DFT results

| compound | space group | system | functional | remark | electron affinity [eV] |
|---|---|---|---|---|---|
| Sr$_2$Sn | Pnma | (001)-oriented surface, 15.0 Å thin film | HSE06 | - | 2.2 |
| Zn5SSe2Te2 | Cm | (010) surface, 4.1 Å film | SOGGA | - | 3.1 |
| corundum-type V$_2$O$_3$ | R-3c | (10-11)-oriented surface, 4.0 Å thin film | HISS | doubtful | 4.0 |
| ordered Mg$_{0.5}$Cd$_{0.5}$S$_{0.5}$Se$_{0.5}$ | P3m1 | (11-20)-oriented surface, 6.3 Å thin film | r2SCAN | - | 3.5 |
| TlCrVI$_6$ | P312 | (11-20)-oriented surface, 3.5 Å thin film | PBEsol | doubtful: a label or description may not fit the structure that was computed | 4.5 |
| Pb$_3$SnSe$_4$ | C2/m | (010)-oriented surface, 4.3 Å thin film | LDA | - | 3.6 |
| Cd3SSeTe | Imm2 | (100) surface, 4.4 Å film | HSE06@PBE | - | 3.5 |
| Ca2SiO4 | C2/c | (001) surface, 14.9 Å film | WC | - | 2.4 |
| ordered Sc$_{0.5}$Al$_{0.5}$N | - | film, in (001) orientation,, t$_{film}$ ≈ 8 Å, surface ∥ parent {100}_cubic | HSE06 | - | 1.7 |
| orthorhombic AlLiSe2 | #33 | (010) facet, film thickness 8.3 Å | optB88-vdW | - | 3.1 |
| UNCl | P4/nmm | (100)-oriented surface, 3.8 Å thin film | r2SCAN | - | 3.6 |
| CaMgGe | P4/nmm | (001)-oriented surface, 14.6 Å thin film | r2SCAN+rVV10 | - | 1.9 |
| Sn$_3$As$_2$S$_6$ | P-3 | (10-11)-oriented surface, 13.2 Å thin film | PBEsol | - | 3.6 |
| Rb$_2$PdH$_4$ | I4/mmm | (100)-oriented surface, 15.0 Å thin film | AM05 | - | 1.7 |
| ScCuSSe | C2/m | (100) surface, 18.6 Å film | r2SCAN+D3(BJ) | - | 4.0 |
| Al$_2$BP$_2$As | I-4m2 | (100)-oriented surface, 9.1 Å thin film | HSE06 | - | 4.8 |